Computed values

Formula  Space group  System  Functional  Remark  Result
tetragonal CoGe2IrLa  I-4m2  (100) slab, 6.1 Å film  PBEsol  -  density of states within about 0.2 eV of the Fermi level 0.720 states/eV per atom
trigonal NiPd2Sb6  P-31m  (10-10) slab, 17.2 Å film  HSE06  -  density of states within about 0.2 eV of the Fermi level 0.426 states/eV per atom
LaZr2Sn  Cmcm  (001) surface, 6.6 Å film  AM05  doubtful: it includes the strain energy of another functional's geometry  surface energy 1.47 J/m2
tetragonal Nb3Ru  P4/mmm  Ti on the Nb site (next to 8 Nb), 1 in 24  PBEsol  -  density of states within about 0.4 eV of the Fermi level 0.653 states/eV per atom
Zr6AuBi2  P31m  Hf substituting for Zr (11-fold site), 1 in 18  AM05  -  density of states within about 0.4 eV of the Fermi level 0.755 states/eV per atom
trigonal CdCl6CrTl  P312  (11-20) slab, 9.7 Å film  r2SCAN+rVV10  -  calculated band gap 1.72 eV
tetragonal TaVW4  P4/mmm  (110) slab, 8.9 Å film  BEEF-vdW  -  work function 4.92 eV
monoclinic Bi4Sb2Se4Te5  Cm  -  rVV10  -  energy of formation -0.24 eV/atom
orthorhombic AlAu2BaGa  Cmme  Ni on the Au site (4-fold site), 1 in 12  HSEsol  -  density of states within about 0.4 eV of the Fermi level 0.449 states/eV per atom
tetragonal Mo2NiTi3  P4/mmm  -  OFR2  -  density of states within about 0.4 eV of the Fermi level 1.100 states/eV per atom
tetragonal Ca2Ga3InZn4  P-4m2  neutral Zn vacancy defect (site 3 of 3), 30-atom cell  LDA  -  density of states within about 0.4 eV of the Fermi level 0.376 states/eV per atom
Cr2S3Se  P3m1  neutral Se-on-Cr antisite (next to 3 S and 3 Se), 24-atom cell  rVV10  doubtful  net spin moment of the cell 0.264 μB; largest spin moment on one atom 1.661 μB
monoclinic Al3Ti8  C2/m  neutral Al vacancy defect (next to 12 Ti), 33-atom cell  PBEsol  -  density of states within about 0.4 eV of the Fermi level 1.132 states/eV per atom
orthorhombic Al3Co4Ge  Pmmm  neutral Co vacancy defect (next to 6 Al, 6 Co and 2 Ge), 32-atom cell, from the pure elements  SevenNet-l3i5 (machine-learned potential)  -  defect formation energy 0.71 eV
triclinic scandium(III) telluride  P-1  Y on the Sc site (site 2 of 5), 1 in 16  PBEsol  -  substitution energy -0.32 eV
hexagonal Al3Hf3PdRh2  P-62m  -  PET-OMat-S (machine-learned potential)  -  lowest optical phonon at the zone centre (negative if imaginary) 86.79 cm⁻¹